Q: What does DFT (PBE) give for the (010) face of monoclinic Al1 As6 Ga1 In4 in Cm (film thickness 12.6 Å)?
A: The valence band maximum below the vacuum level is 4.76 eV.

Q: What does PET-OMat-S (machine-learned potential) give for monoclinic Al1 Ge3 Si4 Ti4 in C2?
A: The bulk modulus is 120 GPa.

Task: estimate the PET-MAD-S 1.6 (machine-learned potential) result for hexagonal Ag6 As1 Ca6 P4 Sb1 in P6̄.
Answer: shear sound speed (polycrystalline) 2.702 km s⁻¹ and θD from the mean sound velocity 323.6 K

Task: estimate the PET-OMAD-S (machine-learned potential) result for a neutral vacancy on the tantalum sublattice (VTa) in tetragonal N5 Nb2 Ta2 Ti1 in I4/mmm (pure-element reservoirs, 50-atom supercell).
Answer: formation energy E_f -0.29 eV

Q: What does DFT (PBEsol) give for the (101̄0) face of NiAs-type CrTe (film thickness 14.0 Å)?
A: The net magnetic moment μ is 1.78 μ_B/atom.

Task: estimate the DFT (PBE) result for a neutral silicon interstitial (Siᵢ) in tetragonal Ba1 Sc4 Si3 in P4/mmm (32 atoms per supercell).
Answer: density of states N(E) averaged over approximately EF ± 0.4 eV 0.640 states/eV per atom

Q: What does r2SCAN meta-GGA give for a sheet of W4Te5Se3 (remark: doubtful)?
A: The work function is 4.68 eV.

Task: estimate the DFT-LDA result for the (101̄0) face of anti-CdI2-type Ti₂O (film thickness 12.9 Å).
Answer: specific surface energy 3.10 J/m2

Q: What does mBJ give for trigonal ordered Mg₁.₅Zn₀.₅SiO₄ in P3̄m1?
A: The calculated band gap is 6.34 eV.

Q: What does DFT (PBE) give for tetragonal C1 Hf2 N7 Ti6 in I4/mmm?
A: The density of states N(E) averaged over approximately EF ± 0.4 eV is 0.375 states/eV per atom.

Q: What does r2SCAN meta-GGA give for a neutral selenium-on-germanium antisite defect (SeGe) (next to 1 Se and 2 Te) in monoclinic ordered Sn₀.₅Ge₀.₅Se₀.₅Te₀.₅ in Pm (32 atoms per supercell)?
A: The calculated widest DOS gap near the Fermi level EF is 0.229 eV and the calculated HOMO-LUMO energy gap ΔEHL is 0.229 eV.

Task: estimate the PET-OMAD-S (machine-learned potential) result for LaAg2 in Fd-3m.
Answer: bulk modulus 71 GPa